Computed values

Task: estimate the r²SCAN+rVV10 result for ThCs2Cl4F2 (space group C2/m, No. 12).
Answer: m_e* (DOS) 11 m_e, N_C (300 K) 9.1e+20 per cm³, energy distance from the lowest conduction band to the next 0.01 eV, effective mass of a hole (m*_h) 4.6 m_e, hole density-of-states effective mass 6.0 m_e and effective valence band density of states (300 K) 3.7e+20 per cm³

Q: What does r²SCAN+U give for CsAgFeF6 (space group Pnma)?
A: The m_e* (DOS) is 12 m_e, the N_C (300 K) is 1e+21 per cm³, the CB1–CB2 separation within the CBM spin channel is 0.00 eV, the effective mass of a hole (m*_h) is 45 m_e, the hole density-of-states effective mass is 16 m_e and the effective valence band density of states (300 K) is 1.6e+21 per cm³.